Computed values

PET-OMAD-S (machine-learned potential) gives a (001)-oriented surface of SnF2 (tin difluoride) in P41212 (slab thickness = 6.4 Å) a surface energy per unit area of 0.38 J/m2.
LDA predicts that In4AsP3 in P-43m has a maximum zone-centre vibrational frequency of the computational cell of 318.1 1/cm and a ΔE_mix vs. F-43m InAs and F-43m InP of 4.403 meV/atom.
GGA-PBEsol predicts that a (110)-oriented surface of Ni2CoMn in Pmmm (slab thickness = 6.1 Å) (remark: not the ground state) has a workfunction of 4.96 eV.
PBEsol+D3(BJ) gives a (110)-oriented surface of KCsF2 in P4/mmm (slab thickness = 11.4 Å) an IP of 5.27 eV.